Simulation summary

We ran r2SCAN on LaAuZn2In (I-4m2, no. 119) and found that its Fermi-level DOS including spin-orbit effects is 0.66 per eV per atom.

We ran r2SCAN on AgTeF6 (P-31c, no. 163) and found that its Fermi-level DOS including spin-orbit effects is 0.24 per eV per atom.

When FePd2Pt (P2_1/m, no. 11) is calculated with r2SCAN, the Fermi-level DOS including spin-orbit effects is 0.56 per eV per atom.

We ran r2SCAN+rVV10 on Ba7BiS5 (Cmcm, no. 63) and found that its Fermi-level DOS including spin-orbit effects is 0.21 per eV per atom.

We ran r2SCAN on Na3NpZr2S6 (C2/m, no. 12) and found that its Fermi-level DOS including spin-orbit effects is 0.35 per eV per atom.

When La6InBi2Te3 (C2/m, no. 12) is calculated with r2SCAN+rVV10, the Fermi-level DOS including spin-orbit effects is 0.37 per eV per atom.

We ran r2SCAN on Sc6Bi3As2Te (C2/m, no. 12) and found that its Fermi-level DOS including spin-orbit effects is 0.29 per eV per atom.

We ran r2SCAN on PuWN3 (Ama2, no. 40) and found that its Fermi-level DOS including spin-orbit effects is 0.22 per eV per atom.

We ran r2SCAN+rVV10 on Cu2AuGeTe4 (I-42m, no. 121) and found that its Fermi-level DOS including spin-orbit effects is 0.44 per eV per atom.

When Pt3CuAl (Cmcm, no. 63) is calculated with r2SCAN, the Fermi-level DOS including spin-orbit effects is 0.40 per eV per atom and the E_coh with spin-orbit coupling is 5.18 eV/atom.

When Hf3NiPt2Al3 (P-62m, no. 189) is calculated with r2SCAN, the Fermi-level DOS including spin-orbit effects is 0.21 per eV per atom and the E_coh with spin-orbit coupling is 5.83 eV/atom.

When Ni3InSn2 (P6/mmm, no. 191) is calculated with r2SCAN, the Fermi-level DOS including spin-orbit effects is 0.33 per eV per atom.

When CoIr6Zn (C2/m) is calculated with r2SCAN, the Fermi-level DOS including spin-orbit effects is 0.70 per eV per atom and the E_coh with spin-orbit coupling is 5.59 eV/atom.

When SrPt4Si4 (I422, no. 97) is calculated with r2SCAN, the Fermi-level DOS including spin-orbit effects is 0.14 per eV per atom.

When La4Bi2AsS (Imma, no. 74) is calculated with r2SCAN+rVV10, the Fermi-level DOS including spin-orbit effects is 0.37 per eV per atom.

We ran r2SCAN on Sr8RhAu2In (P2/m) and found that its Fermi-level DOS including spin-orbit effects is 0.69 per eV per atom.

We ran r2SCAN on Ta3C2 (R-3c, no. 167) and found that its Fermi-level DOS including spin-orbit effects is 0.44 per eV per atom and its E_coh with spin-orbit coupling is 8.21 eV/atom.

We ran r2SCAN on YTa2B6 (P6/mmm) and found that its Fermi-level DOS including spin-orbit effects is 0.22 per eV per atom and its E_coh with spin-orbit coupling is 6.95 eV/atom.

We ran r2SCAN on YRhIr2B2 (Cmmm, no. 65) and found that its Fermi-level DOS including spin-orbit effects is 0.32 per eV per atom and its E_coh with spin-orbit coupling is 6.51 eV/atom.

When Mn6Rh5Pt (Immm, no. 71) is calculated with r2SCAN, the Fermi-level DOS including spin-orbit effects is 0.53 per eV per atom and the E_coh with spin-orbit coupling is 4.70 eV/atom.

When BaPt3In2 (P6/mmm, no. 191) is calculated with r2SCAN, the Fermi-level DOS including spin-orbit effects is 0.27 per eV per atom.

We ran r2SCAN on V4W4Mo3 (I4/mmm, no. 139) and found that its Fermi-level DOS including spin-orbit effects is 0.55 per eV per atom.

We ran r2SCAN on La3Pd2Sn3 (Cmcm, no. 63) and found that its Fermi-level DOS including spin-orbit effects is 0.38 per eV per atom.

We ran r2SCAN on Mg2Au2In (P4/mbm) and found that its Fermi-level DOS including spin-orbit effects is 0.27 per eV per atom.

When FePt5Ag2 (I4/mmm, no. 139) is calculated with r2SCAN, the Fermi-level DOS including spin-orbit effects is 0.53 per eV per atom.

When face-centered cubic Pb is calculated with r2SCAN, the Fermi-level DOS including spin-orbit effects is 0.53 per eV per atom.

When GdPtAl (Pnma, no. 62) is calculated with r2SCAN, the Fermi-level DOS including spin-orbit effects is 0.48 per eV per atom.

When Pd3Pb (Pm-3m, no. 221) is calculated with r2SCAN, the Fermi-level DOS including spin-orbit effects is 0.15 per eV per atom.

We ran r2SCAN on La8CoIr2 (C2/m, no. 12) and found that its Fermi-level DOS including spin-orbit effects is 0.82 per eV per atom and its E_coh with spin-orbit coupling is 4.73 eV/atom.

When CuMnIn2Te4 (I-42m, no. 121) is calculated with r2SCAN+rVV10, the Fermi-level DOS including spin-orbit effects is 0.44 per eV per atom.

We ran r2SCAN on Co2Pd2Pt5 (P-1) and found that its Fermi-level DOS including spin-orbit effects is 0.90 per eV per atom.

We ran r2SCAN on NiPtCu2 (C2/m, no. 12) and found that its Fermi-level DOS including spin-orbit effects is 0.47 per eV per atom and its E_coh with spin-orbit coupling is 4.47 eV/atom.